Task: estimate the BEEF-vdW result for Al4SnGeTe2 in I-4.
Answer: average electron effective mass 0.09 m0

Task: estimate the r²SCAN result for ZnLi$_4$N$_2$ in R$\bar{3}$m.
Answer: average electron effective mass 0.62 m0

Q: What does TM give for VGeO$_4$ in I4$_1$md (remark: doubtful)?
A: The average electron effective mass is 2.71 m0.

Task: estimate the HSE result for RbNbI6 in R-3 (remark: doubtful).
Answer: average electron effective mass 1.13 m0

Q: What does LDA give for SrAsH in P2$_1$/m?
A: The average electron effective mass is 0.40 m0.

Q: What does GGA-PBEsol give for Cu2ZnCdGa2S6 in P1?
A: The average electron effective mass is 0.11 m0.

Q: What does r²SCAN give for Sn$_3$HfZn$_4$O$_{12}$ in P$\bar{1}$?
A: The average electron effective mass is 0.25 m0.

Q: What does rVV10 give for ordered ZnTe$_{0.375}$Se$_{0.625}$ in Cm?
A: The average electron effective mass is 0.20 m0.

Task: estimate the GGA-PBEsol result for K$_3$Cl$_2$I in P$\bar{3}$m1.
Answer: average electron effective mass 0.40 m0

Task: estimate the GGA-PBEsol result for ordered Ga$_2$GeSe$_{0.5}$S$_{0.5}$ in I$\bar{4}$.
Answer: average electron effective mass 0.04 m0

Task: estimate the r²SCAN result for Cd3Zn2Te5 in Cm.
Answer: average electron effective mass 0.10 m0

Task: estimate the r²SCAN result for Pb2In3GaO8 in R-3m.
Answer: average electron effective mass 0.76 m0

Q: What does HISS+SOC give for YAlN2 in Pna21?
A: The average electron effective mass is 0.81 m0.

Task: estimate the r²SCAN result for KNa2P in Fm-3m.
Answer: average electron effective mass 0.17 m0

Q: What does r²SCAN give for CsBr$_2$F in P4/mmm?
A: The average electron effective mass is 0.41 m0.

Task: estimate the GLLB-SC result for CdCl$_2$ in R$\bar{3}$m.
Answer: average electron effective mass 0.43 m0

Q: What does r2SCAN+SOC give for SnCs$_2$Cl$_4$Br$_2$ in I4/mmm?
A: The average electron effective mass is 0.59 m0.

Q: What does MS-PBEl give for Cu$_4$Ag$_2$AsPS$_8$ in Pm?
A: The average electron effective mass is 0.24 m0.

Task: estimate the TASK result for ordered Sn$_{0.5}$Si$_{2.5}$N$_4$ in Pm.
Answer: average electron effective mass 0.64 m0

Task: estimate the LDA result for ZrCs$_2$Cl$_4$Br$_2$ in C2/m.
Answer: average electron effective mass 2.21 m0

Task: estimate the GFN1-xTB (tight binding) result for SiC in Cmc2$_1$ (remark: doubtful).
Answer: average electron effective mass 0.59 m0
Experimentally, SiC (alpha, wurtzite, P63mc) has an electron mass of 0.6 m_e (300 K).

Q: What does GGA-PBEsol give for Ra$_4$TeSH$_4$ in Cmmm?
A: The average electron effective mass is 0.35 m0.

Q: What does r²SCAN give for a nanosheet of GeSbTe in Pnna (1 layer)?
A: The average electron effective mass is 1.37 m0.

Task: estimate the SOGGA11 result for SnAgScS$_4$ in Imma.
Answer: average electron effective mass 0.24 m0

Task: estimate the rev-vdW-DF2 result for a sheet of GaAlSe3 in C2/m (2 layers).
Answer: average electron effective mass 0.20 m0

Q: What does rVV10 give for a nanosheet of TiCl$_2$ in R3m (1 layer)?
A: The average electron effective mass is 1.96 m0.

Task: estimate the GGA-PBEsol result for GaOsNbMg in F$\bar{4}$3m.
Answer: average electron effective mass 0.33 m0

Q: What does HSE12 give for Ga$_6$PAs$_5$ in C2?
A: The average electron effective mass is 0.08 m0.

Task: estimate the GGA-PBEsol result for PbBa$_2$SrTe$_4$ in P2/m.
Answer: average electron effective mass 0.39 m0

Q: What does rev-vdW-DF2 give for PdCa$_2$H$_4$ in I4/mmm?
A: The average electron effective mass is 0.23 m0.

Task: estimate the r²SCAN result for Sc2S2Te in Immm.
Answer: average electron effective mass 0.72 m0

Q: What does PBEsol+D3 give for BaSr2Si3O9 in R3m?
A: The average electron effective mass is 0.42 m0.